| Formula | Space group | Case | Method | Result |
|---|---|---|---|---|
| GaAs, doped with 10^18 cm⁻³ Zn, grown at 650 °C with anion share 0.5 | - | - | r²SCAN | log10 p (cm^-3) 17.94; dopant supersaturation -0.955 eV |
| WSe2: monolayer WSe2 with 1 Au, 1 F and 2 W added, and 3 Se removed, structure 649274 | - | - | PBEsol | total energy change from the initial state 0.39 eV |
| C11H9O10 | P-3 | gap: G0W0, wavelength: 589, thickness: 500 | r²SCAN with independent particles and G0W0's gap | polarization-dependent absorption edge shift 0.71 eV; α(589 nm) 0.00 per μm; independent-particle electronic dielectric constant 2.08; Abbe's number 91.7 |
| MgO₄Te | #13 | - | r²SCAN+rVV10 | mean atomic volume 10.9 Å³/atom |